Simulation summary

Q: What does MS2 give for monoclinic BiVO₂(SeO₃)₂ (No. 14)?
A: The calculated VBM–CBM gap is 2.4 eV.